Computed values

crystal & space group & system & functional & remark & result \\
\hline
substitutional C on an Si site at the coincidence interface between tetragonal MoSi$_{2}$(110) and O-terminated α-quartz SiO$_{2}$(0001) & - & substituting for Si 1.7 Å from the interface plane, one solute atom per 1.59 nm², matched at 9:7 surface cells, rotated by 19°, SiO2 strained by 4.4% and 4% & r2SCAN & not checked against measurements; an idealized interface, with no sites tried inside the SiO2; the partner has distorted & segregation energy from a substitutional site in bulk MoSi2 (negative if bound) -1.56 eV \\
single Mo adatom at a close-packed step of V(110) & - & - & transition-state theory on RPBE with PBEsol's prefactor & the same calculation in r2SCAN+rVV10 missed its lab check on barriers; the adatom is metastable, as it's lower once it enters or rearranges the surface & rate per path of hopping on the terrace (25 °C) 3e+08 s⁻¹; rate per path of hopping on the terrace (100 °C) 1.8e+09 s⁻¹; rate per path of hopping on the terrace (250 °C) 1.3e+10 s⁻¹; rate per path of hopping on the terrace (400 °C) 4e+10 s⁻¹ \\
α-cristobalite SiO$_{2}$(101) with a single-silanol density of 4.9 nm⁻² & - & band of the Si-O stretch of OH bonded to Si (mixed with the motion of the slab's own bonds; 3 modes per cell) at the reacting site before the step Hf-O-H* + ZnEt2 → Hf-O-ZnEt* + C2H6 (earlier: HfCl4 binds at O-H and loses Cl as HCl, then H2O replaces the grafted group's Cl with OH, releasing HCl (three times)), 1.6 nm² cell & PBEsol & not checked against measurements; rough, from few k-points & infrared intensity (per cell, summed over both in-plane directions) 260 km/mol \\
gas-phase dissociative electron attachment e⁻ + Fe(CO)4(NMe3) → Fe(CO)3(NMe3)⁻ + CO & - & - & PBE0-D3(BJ)//ωB97X-D3(BJ) & not checked against measurements; the double hybrid and the other functionals disagree & thermochemical threshold energy at 0 K 0.36 eV \\
interstitial N in the subsurface of Al/Rh-terminated RhAl(110) & - & 1.3 N atoms/nm², most stable site 2.15 to 4.3 Å deep & RPBE on rescaled rev-vdW-DF2 geometries & the same calculation in rev-vdW-DF2 missed its lab check on pure metals & absorption energy (N taken from gaseous NH3 minus 3/2 H2, negative if exothermic) 3.88 eV; energy relative to N on the surface 2.42 eV \\
an extra Ga atom in amorphous TaB2 & - & relaxed from the largest voids, mean over sites & r2SCAN & a learned potential made the glass & Bader charge of Ga (at the easiest hop's saddle) 0.06 e; Bader volume of Ga (at the easiest hop's saddle) 13.6 Å³; magnetic moment of Ga (at the easiest hop's saddle) 0 μB; distance from Ga to its nearest atom (at the easiest hop's saddle) 2.02 Å \\
isolated Sn adatom at the A-type step (square microfacet) of Zn(0001) & - & - & RPBE & the same calculation in r2SCAN+rVV10 missed its lab check on barriers & hopping barrier along the step's foot 0.250 eV; barrier for descending the step by a hop, from its upper edge 0.083 eV; barrier for descending the step by exchange, from its upper edge 0.000 eV \\
IrCl(CO) adsorbate on the IrAl(110) slab with mixed Al–Ir termination and a pre-existing I adlayer of 4.9 atoms/nm² & - & 1.02 nm² cell & RPBE//rev-vdW-DF2 & the same calculation in rev-vdW-DF2 missed its lab check on clean surfaces & formation energy (against Ir(s), CH4(g), H2O(g), HCl(g) and H2(g)) 2.03 eV; change in adsorption energy from the clean surface (positive if weaker) 0.77 eV \\
TiAl3 & I4/mmm & interstitial He, most stable site, He next to 1 Ti and 4 Al, He taken from He gas & r2SCAN+rVV10 on rescaled r2SCAN geometries & not checked against measurements & solution energy (without zero-point energy) 3.48 eV; solution energy (with zero-point energy from r2SCAN) 3.59 eV \\
grain boundary diffusion of Pb along the Σ5 (310)[001] symmetric tilt grain boundary in fcc Rh & - & - & r2SCAN & this method missed its lab check & migration barrier of the pair of substitutional Pb and a vacancy on Rh sites (along [001]) 1.57 eV; migration barrier of the pair of substitutional Pb and a vacancy on Rh sites (along [1-30]) 1.77 eV; migration barrier of the Pb interstitial or interstitialcy (along [001]) 1.47 eV \\
rutile stannic oxide & P4$_{2}$/mnm & Be on the Sn site, charge -2, Be relaxed off the site, no free-carrier scattering, 1e20 defects/cm³, averaged over directions & PBEsol (partly with r2SCAN force constants) + T-matrix and Boltzmann transport & the same calculation in r2SCAN missed its lab check on dopants that give free carriers; the defect's scattering is probably a little low & lattice thermal conductivity at 300 K (with only the defect's force-constant change) 21.1 W/(m K) \\
initially clean Mo(110) surface with Cl at a coverage of 3.6 × 10¹⁴ cm⁻² & - & recoil ejection of MoCl from the surface, kick along the outward normal to the group MoCl as a whole with ligands that it shared with its neighbours, which has 10 Mo-Mo and 2 Cl-Mo bonds to the surface and whose Mo lies 1.92 Å below the highest atom, 0.84 nm² cell at 0 K & RPBE on r2SCAN geometries & the same calculation in r2SCAN missed its lab check on differences between elements' cohesive energies & frozen-atom removal energy (to take neutral MoCl far away with every atom frozen) 7.74 eV \\
bixbyite indium sesquioxide & - & Ti-Zn pair (Ti$_\text{In}$–Zn$_\text{In}$), in its lowest form at each charge & r2SCAN & not checked against measurements & relaxation volume (charge 0) -10.4 Å³; slope of the formation energy with tensile biaxial strain in the (001) plane (charge 0, minimum over orientations) 97 meV/%; slope of the formation energy with tensile biaxial strain in the (001) plane (charge 0, maximum over orientations) 119 meV/%; slope of the formation energy with tensile strain under uniaxial stress along [110] (charge 0, minimum over orientations) 15 meV/%; slope of the formation energy with tensile strain under uniaxial stress along [110] (charge 0, maximum over orientations) 66 meV/% \\
the reaction Al(N(CH3)2)Cl2* → AlCl2* + N(CH3)2* on Al-terminated Ni2Al3(10-11) & - & - & r2SCAN+rVV10//rev-vdW-DF2 & this method puts whole depositions too far uphill & reaction energy (each species adsorbed separately) 0.50 eV \\
(2×2) adatom and rest-atom reconstruction of bare Si(111) & - & O atom (bonded to H and C, and to Si of the surface) of intact adsorbed EtOH, coverage 0.65 per nm² & r2SCAN ΔSCF on r2SCAN+rVV10 geometries & not checked against measurements; the real surface's full reconstruction is left out & core-level O 1s binding-energy shift (relative to O bonded to H and C in gaseous EtOH) 0.81 eV; initial-state part of the O 1s shift (relative to O bonded to H and C in gaseous EtOH) 3.70 eV; final-state (screening) part of the O 1s shift (relative to O bonded to H and C in gaseous EtOH) -2.89 eV \\
3-layer stack of α-In2Se3 (fourfold side down) in AbBcA CaAbC BcCaB stacking & - & sites lettered from the bottom, anions in capitals & r2SCAN+rVV10 & not checked against measurements; rough, as the gap is nearly or fully closed & valence band maximum relative to the vacuum above (at 0.30 of the way from Γ to M) -6.706 eV; share of the valence band maximum on layer 1 from the bottom 0.00 %; share of the valence band maximum on layer 2 from the bottom 0.00 %; share of the valence band maximum on layer 3 from the bottom 100 %; conduction band minimum relative to the vacuum above (at Γ) -6.780 eV; share of the conduction band minimum on layer 1 from the bottom 0.00 % \\
o-hafnium dioxide & Pca2$_{1}$ & La-Ta pair (La$_\text{Hf}$–Ta$_\text{Hf}$), charge -1, spin 1/2, about C1 symmetry, nucleus: Hf with 7 O at 2.04 to 2.23 Å, 3.5 Å from the atom with the most spin & PBEsol on HSE06 geometries & hardly checked against measurements for such a metal; the electron may be partly the host's own; the isotropic part lacks core polarization & isotropic ¹⁷⁷Hf hyperfine coupling a 17.0 MHz; axial ¹⁷⁷Hf hyperfine coupling b (A∥ = a + 2b) -0.50 MHz \\
SiHCl$_{3}$ on Ni/Si-terminated NiSi(111) with 1.9 Me-amd nm⁻² preadsorbed & - & 1.54 nm² cell, Me-amd: N,N'-dimethylacetamidinate & rev-vdW-DF2 & - & longest Cl-Si bond length within the adsorbate 2.06 Å; Si-H bond length within the adsorbate 1.48 Å \\
β-Ga2O3 & C2/m & F on O's site next to Ti on Ga's site, charge +1, spin 1/2, on the O site with 3 Ga at a mean 1.91 Å and the Ga site with 6 O at a mean 2.00 Å, about C1 symmetry, nucleus: Ga with 4 O at 1.83 to 1.86 Å, 3.34 Å from the atom with the most spin & r2SCAN on HSE06 geometries & rough, as it's sensitive to the k-mesh; the isotropic part lacks core polarization; in a test radical the isotropic part was over 25% off the all-electron value & isotropic ⁶⁹Ga hyperfine coupling a 45.5 MHz; axial ⁶⁹Ga hyperfine coupling b (A∥ = a + 2b) 1.42 MHz \\
water attack on the Si-O linkage in the Si(OSiH$_{3}$)$_{3}$-OH cluster (a model of SiO$_{2}$), assisted by acetic acid, in aqueous solution & - & 3 further explicit waters, etchant at 1 mol/L, associative path & B3LYP-D4/C-PCM & this method missed its lab check & Gibbs energy rise at 25 °C (between the two points that set ωB97M-V's barrier) 73.7 kJ/mol \\
one C atom on free-standing monolayer 1H-WS2 with one S vacancy in the upper face & - & - & r2SCAN+rVV10 & barely checked against measurements & energy relative to an adatom on the pristine sheet (at its deepest site) -5.24 eV \\
V_Si near the nitrided SiO$_{2}$/4H-SiC interface on the polar faces & - & 0.6 Å into the 4H-SiC from interface 1, the Si face, (0001), of 4H-SiC against nitrided SiO2, at a site bonded to 3 C + 1 N & TASK & one site in one model; the defect moves or rebonds away from this site; a broken-symmetry spin state; the same calculation in HSE06 missed its lab check & effective correlation energy U (charge 0) -0.58 eV; effective correlation energy U (charge -1) 0.75 eV \\
loss of H⁺ from [Pt(C$_{3}$H$_{4}$N$_{2}$)(H$_{2}$O)$_{3}$]²⁺ to form [Pt(C$_{3}$H$_{4}$N$_{2}$)(OH)(H$_{2}$O)$_{2}$]⁺ in aqueous solution & - & ligand, in any protonation state: imidazole & ωB97M-V/SMD//B3LYP-D4 with 12 explicit outer waters & this method missed its lab check; the method's mean absolute error on like measurements is 1.6 log units & pKa at 25 °C 0.8; standard Gibbs energy of reaction at 25 °C 4.3 kJ/mol \\
amorphous In-Ga-Zn oxide (In:Ga:Zn = 2:3:1) & - & O atom (neighbours Ga at 1.83 Å (which has 4 O), In at 2.11 Å (5 O), In at 2.13 Å (4 O); 2.59 Å from the defect) at an O vacancy holding one H (charge +1; as H on metal; the missing O was bonded to 3 In; nearest metals In at 2.0 Å, In at 2.1 Å, In at 2.4 Å, Ga at 3.1 Å and Zn at 3.3 Å) & LAK on r2SCAN geometries & such values missed their lab check; a learned potential made the glass & quadrupole coupling C_Q of ¹⁷O 4.82 MHz; field-gradient asymmetry η 0.60 \\